Simulation summary

With HSE06 + spin-orbit coupling, we obtain for electrons in monoclinic GeAs (C2/m) a Seebeck coefficient at 300 K (doping 1e+18 per cm³) of -328 μV/K, a Seebeck coefficient at 300 K (doping 1e+19 per cm³) of -212 μV/K, a Seebeck coefficient at 300 K (doping 1e+20 per cm³) of -140 μV/K and a Seebeck coefficient at 300 K (doping 1e+21 per cm³) of -49 μV/K.